Simulation summary

| formula | symmetry | method | result |
|---|---|---|---|
| Ba3AlHO4 | Pnma, orthorhombic | DFT (r2SCAN) | hole effective mass along the b axis 2.8 m_0; hole effective mass along the c axis 4.2 m_0; hole mass along the a-axis 5.0 m_0 |
| silver palladium titanium fluoride AgPdTi2F11 | C2/m, monoclinic | DFT (r2SCAN) | hole effective mass along the b axis 1.7 m_0 |
| rubidium lithium manganese chloride Rb3LiMn2Cl8 | P-3m1, trigonal | r2SCAN+U+rVV10 | ab-plane hole mass 2.0 m_0; hole effective mass along the c axis 20 m_0 |
| AgPdAuF6 | P42nm | DFT (r2SCAN) | ab-plane hole mass 5.7 m_0; hole effective mass along the c axis 21 m_0 |
| rubidium yttrium manganese telluride RbYMnTe3 | Cmcm, orthorhombic | r2SCAN+rVV10 | hole mass along the a-axis 0.54 m_0; hole effective mass along the b axis 1.4 m_0; hole effective mass along the c axis 3.0 m_0 |
| potassium sodium mercury arsenide K2Na2HgAs2 | R-3m, rhombohedral | r2SCAN+rVV10 | ab-plane hole mass 3.2 m_0; hole effective mass along the c axis 3.6 m_0 |
| Cs2HgO2 | I4/mmm | r2SCAN+rVV10 | ab-plane hole mass 1.7 m_0; hole effective mass along the c axis 2.2 m_0 |
| CsNaMoO4·2H2O | P2_12_12_1, orthorhombic | DFT (r2SCAN) | hole effective mass along the b axis 15 m_0; hole mass along the a-axis 26 m_0; hole effective mass along the c axis 27 m_0 |
| SrSn2GeBr8 | P2/m, monoclinic | r2SCAN+rVV10 | hole eff. mass (11° from c) 0.52 m_0; hole effective mass along the b axis 0.59 m_0; mh* (11° from a*) 0.71 m_0 |
| C4H8Br2CdN8 | P2_1/c, monoclinic | r2SCAN+rVV10 | hole mass along the a-axis 0.45 m_0; hole effective mass along the b axis 43 m_0 |
| cesium thallium protactinium sulfide Cs2TlPaS4 | P2/m, monoclinic | r2SCAN+rVV10 | mh at 8° to [100] 0.46 m_0; hole effective mass along the b axis 0.81 m_0; hole effective mass at 8° from the c* axis 3.8 m_0 |
| Ag3CuCl4 | I-42m | r2SCAN+rVV10 | ab-plane hole mass 5.4 m_0; hole effective mass along the c axis 13 m_0 |
| Sb6O5F8 | P1, triclinic | r2SCAN+rVV10 | hole mass along the a-axis 0.59 m_0; effective mass of holes at 3° to the b-axis 5.1 m_0 |
| Fe2InO4 | Cm | r2SCAN+U | hole effective mass along the b axis 3.0 m_0; hole effective mass along the c axis 5.4 m_0 |
| C10H10N2S6 | P-1, triclinic | r2SCAN+rVV10 | mh at 8° to [100] 1.3 m_0; hole mass along an axis tilted 9° from [1−11] 3.6 m_0; hole mass along an axis tilted 26° from [011] 7.4 m_0 |
| CoInGaO4 | Imma | r2SCAN+U | hole mass along the a-axis 0.87 m_0; hole effective mass along the b axis 7.2 m_0 |
| KRhRuCl6 | P312 | r2SCAN+rVV10 | ab-plane hole mass 28 m_0; hole effective mass along the c axis 14 m_0 |
| C44H24N4 | P-1 | r2SCAN+rVV10 | mh at 10° to [100] 5.3 m_0; hole mass along an axis tilted 12° from [101] 16 m_0 |
| Ag5SiO4 | Pnnm, orthorhombic | DFT (r2SCAN) | hole effective mass along the c axis 1.5 m_0; hole effective mass along the b axis 1.9 m_0; hole mass along the a-axis 2.6 m_0 |
| strontium iron iridium oxide Sr3Fe2IrO9 | P-3m1, trigonal | r2SCAN+U | ab-plane hole mass 3.8 m_0 |
| barium silver sulfide Ba2Ag8S7 | Pmn2_1, orthorhombic | DFT (r2SCAN) | hole effective mass along the c axis 0.51 m_0; hole effective mass along the b axis 1.2 m_0; hole mass along the a-axis 9.1 m_0 |
| UB4O8 | C2/c, monoclinic | r2SCAN+U | hole eff. mass (2° from c) 1.6 m_0; hole effective mass along the b axis 3.1 m_0; mh* (2° from a*) 32 m_0 |
| gadolinium tantalum oxide GdTa3O9 | P2_1/m, monoclinic | DFT (r2SCAN) | hole effective mass along the b axis 1.8 m_0; hole effective mass at 19° from the c* axis 3.6 m_0; mh at 19° to [100] 12 m_0 |
| magnesium gallium vanadium oxide Mg2GaVO6 | R3, rhombohedral | DFT (r2SCAN) | ab-plane hole mass 1.8 m_0; hole effective mass along the c axis 47 m_0 |
| RbLi2AsI6 | R-3 | r2SCAN+rVV10 | ab-plane hole mass 2.2 m_0; hole effective mass along the c axis 32 m_0 |
| NaZnSc(SO4)3 | R3c, rhombohedral | DFT (r2SCAN) | ab-plane hole mass 2.1 m_0; hole effective mass along the c axis 12 m_0 |
| lithium cerium scandium sulfide LiCe2ScS5 | Cmc2_1, orthorhombic | DFT (r2SCAN) | hole mass along the a-axis 14 m_0; hole effective mass along the c axis 27 m_0 |
| C9H12ClN | P-1, triclinic | r2SCAN+rVV10 | hole eff. mass (9° from c) 5.1 m_0; mh* (6° from a*) 10 m_0; effective mass of holes at 10° to the b-axis 20 m_0 |
| rubidium beryllium scandium sulfide RbBeScS3 | Cmcm, orthorhombic | DFT (r2SCAN) | hole mass along the a-axis 0.28 m_0; hole effective mass along the c axis 2.1 m_0; hole effective mass along the b axis 9.8 m_0 |
| SnV2Br6 | C2/m | r2SCAN+U+rVV10 | hole effective mass along the b axis 2.8 m_0; mh* (4° from a*) 3.0 m_0; hole eff. mass (4° from c) 4.9 m_0 |
| LiMn2TiO6 | P1 | r2SCAN+U | effective mass of holes at 24° to the ac-plane normal 0.56 m_0; hole mass along an axis tilted 4° from [110] 1.2 m_0; hole eff. mass (21° from c) 3.5 m_0 |
| Na3Eu(CO3)3 | Ama2 | DFT (r2SCAN) | hole effective mass along the b axis 6.2 m_0; hole mass along the a-axis 6.3 m_0; hole effective mass along the c axis 13 m_0 |